Computed values

| compound | space group | case | method | remark | computed band gap Eg [eV] | lab value |
|---|---|---|---|---|---|---|
| KNaMnF4 | I4mm | - | PBE0 | - | 5.01 | - |
| lanthanum palladium arsenide (LaPd2As2) | P4/mmm | - | PW91 | - | 0.00 | LaPd2As2 (ThCr2Si2 type, collapsed tetragonal, I4/mmm): band gap 0 eV (a metal, no gap) |
| YInNb2S4Se4 | - | 2D form | GGA-PBE | - | 0.00 | - |
| B6N5As | Amm2 | - | r2SCAN+rVV10 | - | 0.00 | - |
| lanthanum scandium lutetium oxide (La2ScLuO6) | Pm | - | revPBE | - | 3.78 | - |
| NiSnNb2O8 | C2/m | - | GGA-PBE | doubtful | 1.42 | - |
| alpha-LiGaO2 | R-3m | - | r²SCAN | - | 4.81 | LiGaO2 (orthorhombic, Pna21): band gap 5.6 eV |
| YInGeSiO7 | P1 | +2% biaxial strain parallel to (001), zero out-of-plane strain | HSE06@PBE | - | 4.51 | - |